Compound  Space group  Case  Theory  Remark  Result
amorphous indium gallium oxide with an atomic In:Ga ratio of 1:5  -  Ga atom (bonded to 5 O; 3.51 Å from the defect) at interstitial H (charge -1; as a hydroxyl; nearest metals Ga at 2.3 Å, Ga at 2.6 Å, In at 2.7 Å, Ga at 2.8 Å and Ga at 3.1 Å)  LAK on r2SCAN geometries  such values missed their lab check; a learned potential made the glass; metals trap two of the electrons, and in HSE06 such forms are almost never as stable as charge +1  ⁷¹Ga quadrupole coupling constant (C_Q) -10.8 MHz
amorphous In-Zn oxide (In:Zn = 5:1)  -  interstitial H (charge +1)  r2SCAN  not checked against measurements; a learned potential made the glass; with the core hole its sign may differ; some sites include a lasting rearrangement of the glass  site-to-site 1σ variation in the initial-state O 1s CLS for 28 sites, each an average over O within 4 Å of the defect other than hydroxyl O, relative to the same atoms without the defect 0.07 eV
Al(C2H5)3 adsorbed on Al-terminated θ-CuAl2(001) precovered with 2.2 Me-amd per nm²  -  1.83 nm² cell, Me-amd: N,N'-dimethylacetamidinate  r2SCAN+rVV10//rev-vdW-DF2  the same calculation in rev-vdW-DF2 missed its lab check on clean surfaces; the surface itself rearranges; the layer has a lower arrangement that the search missed  adsorption energy ΔE_ads (exothermic negative) -1.27 eV
bare GaAs(110)  -  C atom (bonded to H and 2 C, and to Ga of the surface) of intact adsorbed Pt(MeCp)Me3, coverage 0.74 per nm²  r2SCAN on r2SCAN+rVV10 geometries  partly dissociated, with a bond stretched by over 18%  Q_Bader of C (ground state) -0.28 e; q_Bader(C) with the core hole (hole charge included) -1.26 e; gain in QTAIM electron population of the adsorbate due to the core hole (exaggerates the charge transfer) 0.31
α-GaN  -  point defect Pt_i, charge +3, spin 1/2, about C1 symmetry, nucleus: Pt with 6 N at 2.05 to 2.40 Å and 4 Ga at 2.40 to 2.71 Å, part of the defect and with the most spin  PBEsol on HSE06 geometries  transition-metal guests' couplings missed their lab check; this charge is never the stable one; much of the isotropic part may be the PAW potential's error; the orbital term is left out, and may be large  isotropic hfcc for ¹⁹⁵Pt 363 MHz
alpha-Al2O3  -  V_O–C_O pair, μ_tot(q = +2) = 0 μB, μ_tot(q = +1) = 1 μB, q = +2 in a metastable atomic configuration  HSE06  a lower electronic state was found; one vibration describes it poorly; such values missed their lab check  Huang–Rhys factor on the q = +2 potential energy surface, starting from the q = +1 structure 29; effective vibrational energy ħΩ of the charge +2 state along the +2/+1 configuration coordinate 40 meV; Huang–Rhys factor on the q = +1 potential energy surface, starting from the q = +2 structure 63; effective vibrational energy ħΩ of the charge +1 state along the +2/+1 configuration coordinate 50 meV; free-to-bound emission linewidth at 0 K (hole capture in charge state +1) 0.54 eV
near-interface O vacancy complexed with 2 F atoms at GeO2/Ge(001)  -  0.4 angstroms inside the GeO2 (amorphous) from interface 1  HSE06  one site in one model; not checked against measurements  total binding energy with respect to 2 isolated F atoms (positive = stable), with the charge state held at 0 8.57 eV; energy to remove 2 F atoms to the free-atom limit, Fermi level at the top of the Ge valence band 8.57 eV; energy released on binding 2 free F atoms, EF at mid-gap of Ge 8.57 eV; binding energy w.r.t. 2 gas-phase F atoms (positive when bound), Fermi level at the conduction band edge of Ge 8.57 eV
Ti segregant at the N-terminated Rh(111)/WC-type TaN(0001) coincidence interface  -  solute replacing Rh, d = 0.8 Å from the interface plane, solute density 1/1.00 nm⁻², coincidence cell 16:13, twist 13.9°, ε(TaN) = 1.5%, 1.5%  r2SCAN  not checked against measurements; an idealized interface, with no sites tried inside the TaN  impurity segregation energy with respect to the substitutional position in bulk Rh (negative = attractive) -0.84 eV
bare (100)-oriented copper surface  -  C atom (in C5O5W; bonded to O and W, and to Cu of the surface; one of 4 alike) of reacted W(CO)6 (split into C5O5W (on Cu) and CO (on Cu)), areal coverage of 0.99 per square nanometer  PBEsol ΔSCF on r2SCAN+rVV10 geometries  its lab check passed, but had no case like this; other products may be lower  C 1s binding energy (referenced to the Fermi level, calibrated to one measured line) 286.03 eV
Si dangling bond backed by two Si and one O near the SiO2/Si0.75Ge0.25(001) interface, with the Si0.75Ge0.25 strained to Si  -  0.7 Å into the Si0.75Ge0.25 from interface 2, total charge +1, reaction: Si-H → H in one of that atom's back bonds  r2SCAN  one path at one site in one model; the same calculation in HSE06 missed its lab check  energy of the transition state relative to the neutral passivated site alone and a hole at the valence-band edge of Si0.75Ge0.25 2.06 eV
aluminum on the indium site with added fluorine near the interface of a-HfO2 on a-In2O3  -  3.0 angstroms inside the In2O3 (amorphous) from interface 1  r2SCAN  one site in one model; a metastable level in HSE06; the glass itself may hold the carrier; includes a wider rearrangement of the stack; the same calculation in HSE06 missed its lab check  thermodynamic transition level ε(0/-1) relative to the valence band maximum of amorphous In2O3 0.17 eV
zircon (ZrSiO4)  -  point defect H_i, 0 charge state, S = 1/2, symmetry close to C1  PBEsol on HSE06 geometries  this charge is never the stable one  integrated spin density summed over all H sites 0.02 electrons; integrated spin density summed over all O sites 0.21 electrons; integrated spin density summed over all Si sites 0.03 electrons; integrated spin density summed over all Zr sites 0.75 electrons
initially bare Si(100), with buckled dimers (p(2×2)), after adsorbing 5.1 I per nm²  -  reaction HI(g) → I(surface) + 1/2 H2(g), 1.18 nm² cell  rev-vdW-DF2//r2SCAN+rVV10  r2SCAN+rVV10 missed its lab check on metals  coverage-averaged reaction energy, 0 → this coverage -1.80 eV
hydroxylated (001) surface of monoclinic HfO2 with 7.6 bridging OH groups per nm²  -  band of the O-H stretch of OH bonded to two Hf (the lower in wavenumber of 2 such; one mode per cell) at the reacting site after the step O-H* + O-MoO2Cl* → (O)2MoO2* + HCl (earlier: MoO2Cl2 binds at O-H and loses Cl as HCl), cell area 1.1 nm²  PBEsol  not checked against measurements; the product may have lower forms; rough, from few k-points  IR band intensity per simulation cell (sum over both field directions parallel to the surface) 47 km/mol
amorphous gallium zinc oxide with an atomic Ga:Zn ratio of 2:1  -  O atom (neighbours Ga at 1.90 Å (which has 4 O), Ga at 1.90 Å (4 O), Ga at 1.95 Å (4 O); 2.37 Å from the defect) at an O vacancy (charge +2; the missing O was bonded to 2 Ga and 2 Zn; nearest metals Ga at 2.2 Å, Zn at 2.4 Å, Ga at 2.4 Å, Zn at 2.7 Å and Zn at 2.8 Å), broadened by 1 eV, energy scale aligned to the experimental peak of ZnO  r2SCAN with a full core hole  such values missed their lab check; a learned potential made the glass  O K-edge absorption onset at a cross section of 0.25 Mb 532.35 eV; spectral centroid Ec of the oxygen K-edge absorption in the range 528 to 548 eV 538.76 eV; 1st peak energy in O K-XANES (of 4 peaks) 533.6 eV; hν at the 2nd of 4 O K-edge absorption maxima 536.9 eV; oxygen K-edge NEXAFS peak position (3rd peak out of 4) 538.7 eV; position of the 4th of 4 absorption peaks at the O K edge 540.7 eV
m-ZrO2  -  N_O–Mg_Zr pair, charge 0, spin 1/2, on the O site with 3 Zr at a mean 2.09 Å, about C1 symmetry, nucleus: O with 3 Zr at 2.15 to 2.22 Å and 1 Mg at 2.28 Å, 2.68 Å from the atom with the most spin  PBEsol on HSE06 geometries  the sign means little, as η is near 1  ¹⁷O nuclear quadrupole coupling e²Qq/h 0.76 MHz
substitutional fluorine impurity (F_O) in amorphous In-Ga-Zn-O of composition In:Ga:Zn = 3:2:1  -  -  HSE06 (relaxed in HSE06)  a learned potential made the glass; not checked against measurements; a lower hop is often missed; one hop doesn't show how mobile it is  σ over sites of the minimum single-hop migration barrier, F at q = +1 0.51 eV
gas-phase dissociative ionization e⁻ + Mg(OH)(hfac) → Mg(hfac) + OH⁺ + 2 e⁻  -  hfac: hexafluoroacetylacetonato  B2GP-PLYP-D3(BJ)//ωB97X-D3(BJ)  not checked against measurements  0 K thermochemical threshold energy 17.73 eV
the reaction SiCl4* → SiCl3* + Cl* on Si-terminated tetragonal WSi2(112) precovered with 8.0 Cl per nm²  -  1.24 nm² cell  harmonic transition-state theory on r2SCAN+rVV10//rev-vdW-DF2  the same calculation in rev-vdW-DF2 missed its lab check on clean surfaces' barriers; the surface itself rearranges; the layer has a lower arrangement that the search missed; the barrier may be too high, as the path starts above the reactants' lowest state; the layer rearranges into a higher form than its reference, and a lower one may exist; may include a further rebuilding of the surface; may be too fast, as any rise to the separated fragments isn't counted  log10 kf(200 °C) in s⁻¹ -22.7; log10 kf(300 °C) in s⁻¹ -16.7; log10 kf(400 °C) in s⁻¹ -12.5
(In, Mo) co-doped rutile TiO2 with 2 In and 1 Mo on Ti sites in 16 formula units  -  energetically most favorable arrangement found, stress-free (P1), referred to the ideal rutile cell with a ≤ b  PBEsol on r2SCAN+rVV10 geometries  not checked against measurements; the rutile cell can't hold a distortion that may lower it  average Born effective charge of Mo along the a axis 7.27 e; mean molybdenum dynamical effective charge along the b axis 7.15 e; mean Mo Born charge Z* parallel to the c axis 8.23 e; average Born effective charge of O along the a axis -2.87 e; mean oxygen dynamical effective charge along the b axis -2.86 e; mean O Born charge Z* parallel to the c axis -3.40 e
bare Si0.5Ge0.5(100), with buckled dimers (p(2×2))  -  surface Si atom (bonded to Si and 2 Ge, and to Ru of the adsorbate; 0.4 Å below the adsorbate-free surface's top heavy atom) beside intact adsorbed Ru(EtCp)2, coverage 0.82 per nm²  r2SCAN ΔSCF on r2SCAN+rVV10 geometries  its lab check passed, but had no case like this; one random arrangement of the alloy; partly dissociated, with a bond stretched by over 18%  EB(Si 2p3/2) (adsorbate-free surface E_vac = 0, calibrated to one experimental line) 104.15 eV; Si 2p3/2 chemical shift referenced to the substrate's own Si 2p3/2 line -0.06 eV; Si 2p3/2 CLS in the initial-state approximation, relative to the substrate peak 0.13 eV; final-state contribution to the Si 2p3/2 core-level shift relative to the substrate peak -0.19 eV
monoclinic InGaZnO4  No. 10  N_O–N_O pair, Ga and Zn ordered in rows, charge +2, spin 1, on the O site with 2 Ga and 2 Zn at a mean 1.99 Å and the O site with 3 In and 1 Zn at a mean 2.12 Å, about C1 symmetry, nucleus: Zn with 3 O at 1.89 to 2.02 Å and 2 N at 2.01 to 2.19 Å, 2.01 Å from the atom with the most spin  HSE06  the ground state is unsure; the isotropic part lacks core polarization  ⁶⁷Zn principal hyperfine coupling constant (smallest in magnitude) -7.38 MHz; middle ⁶⁷Zn A-tensor principal value (ordered by magnitude) -15.1 MHz; principal component of A(⁶⁷Zn) with the largest absolute value -16.3 MHz
shorted capacitor of wurtzite AlN (0001) on Pt(111) and under Ti-ended TiN(111)  -  8 cation planes thick, fcc Pt and rock-salt TiN strained to fit the film, abrupt single-domain model, at the top electrode  r2SCAN+rVV10  this method missed its lab check; an electrode reconstructed; includes any change in the interface's bonding  change in electron barrier height on polarisation reversal (pointing away from the electrode minus towards it) -0.43 eV; effective electrode screening length (λ_eff) -0.014 Å
amorphous indium zinc oxide with an atomic In:Zn ratio of 1:1  -  O atom (bonded to 1 In and 2 Zn; 2.84 Å from the defect) at an O vacancy holding one H (charge +1; as H on metal; the missing O was bonded to 1 In and 3 Zn; nearest metals In at 1.8 Å, Zn at 2.1 Å, Zn at 2.3 Å, Zn at 3.1 Å and Zn at 3.3 Å)  LAK on r2SCAN geometries  such values missed their lab check; a learned potential made the glass; includes a lasting rearrangement of the glass  nuclear quadrupole coupling constant C_Q of ¹⁷O 3.23 MHz